{"formula": "monoclinic HfO₂", "case": "La_Hf, [defect] = 1×10²⁰ cm⁻³, q = -1, ignoring scattering from mobile carriers", "xc": "r2SCAN + T-matrix and Boltzmann transport", "remark": "this method missed its lab check on dopants that give free carriers; the defect's scattering is probably a little low; the host's anharmonic force constants fit less well than usual", "mean phonon-defect scattering rate from the force-constant change alone (1.5 THz) [ns⁻¹]": 5.1, "mean phonon-defect scattering rate from the force-constant change alone (2 THz) [ns⁻¹]": 23, "mean phonon-defect scattering rate from the force-constant change alone (3 THz) [ns⁻¹]": 64, "mean phonon-defect scattering rate from the force-constant change alone (4 THz) [ns⁻¹]": 63, "mean phonon-defect scattering rate from the force-constant change alone (6 THz) [ns⁻¹]": 72, "mean phonon-defect scattering rate from the force-constant change alone (8 THz) [ns⁻¹]": 100}
{"formula": "α-quartz SiO2", "sg": "P3221", "case": "interstitial Au, charge 0, spin 1/2, about C1 symmetry, nucleus: O with 2 Si at 1.61 to 1.62 Å, 3.1 Å from the atom with the most spin", "xc": "hybrid DFT (HSE06)", "remark": "this charge is never the stable one", "isotropic ¹⁷O hyperfine coupling a [MHz]": -10.3, "axial ¹⁷O hyperfine coupling b (A∥ = a + 2b) [MHz]": -1.92, "quadrupole coupling eQVzz/h of ¹⁷O [MHz]": -5.52, "field-gradient asymmetry η": 0.13, "net spin on the atom (in its Voronoi cell) [electrons]": 0.019, "net s spin on the atom (in its PAW sphere) [electrons]": 0.001}